First-principles data

Formula & Symmetry & Case & Functional & ¹⁴N Fermi contact hyperfine constant [MHz] & ¹⁴N dipolar HFCC A$_{dip}$ (A∥ = A$_{iso}$ + 2A_dip) [MHz] & Quadrupolar coupling constant C$_Q$ for nitrogen-14 [MHz] & net spin within the atom's Voronoi cell [electrons] \\
\hline
β-trisilicon tetranitride & - & interstitial H complexed with a Ti-for-Si substitution (H$_{\mathrm{i}}$–Ti$_{\mathrm{Si}}$), charge 0, spin 1/2, about Cs symmetry, nucleus: N with 2 Si at 1.67 Å and 1 Ti at 1.91 Å, 1.91 Å from the atom with the most spin & PBEsol on HSE06 geometries & -4.54 & 1.13 & 1.02 & 0.025 \\
wurtzite gallium mononitride & P6$_3$mc, hexagonal & interstitial Fe (Fe$_{\mathrm{i}}$), charge +2, spin 2, about Cs symmetry, nucleus: N with 1 Fe at 1.93 Å and 4 Ga at 1.99 to 2.20 Å, 1.93 Å from the atom with the most spin & DD-PBE0 on HSE06 geometries & 4.44 & 0.19 & -0.27 & 0.191 \\